Calculated properties

We ran optB88-vdW on rev-vdW-DF2 geometries on an ordered monolayer of the phosphonic acid C2H7O3P (R-PO(OH)2 → RPO3H* + H*, R = ethyl, H* on a surface anion) on bare rutile TiO2(110) (remark: not checked against measurements; sensitive to the slab's thickness; a small difference, which magnifies errors; at one density or more, protons moved, so the layer isn't quite the equation's product) and found that its differential reaction energy per molecule from 2.61 to 3.49 molecules/nm² (negative = favorable) is -2.1 eV.

When the reaction AlH(CH3)2* → Al(CH3)2* + H* on Al-terminated θ-CuAl2(001) precovered with 2.2 hfac per nm² (1.83 nm² cell, hfac: hexafluoroacetylacetonate) is calculated with rev-vdW-DF2 (remark: this method missed its lab check on clean surfaces' barriers; the layer has a lower arrangement that the search missed; counts from the reactant's rearranged layer; the search may have missed a lower arrangement of the layer), the Ea,app (from the gas-phase reactant) is -0.89 eV.

We ran TASK on r²SCAN geometries on H-doped MgZnO2 (Pmc2₁), 3.12% H_O, 1.3×10²¹ cm⁻³ (ordered alloy, periodic array of neutral dopants, site beside 2 Mg and 2 Zn, at the undoped r2SCAN lattice, site symmetry m, no spin-orbit coupling) (remark: not checked against measurements; another form is close in energy, and other methods may prefer it) and found that its Fermi energy measured from the bottom of the conduction band in the dopant-free host with as many added electrons and a uniform neutralizing background is 1.032 eV.

We ran r²SCAN+rVV10 on a restructured bare (001) surface of monoclinic ZrO2 following uptake of 2.8 HF per nm² (simulation cell with a 1.07 nm² cross-section parallel to the surface) (remark: a rebuilt layer, which a real surface needn't reach; from a provisional projection) and found that its mean F-Zr ICOHP for added F bonded to 2 Zr is -3.41 eV and its average F–Zr ICOBI of added F atoms coordinated to 2 Zr is 0.37.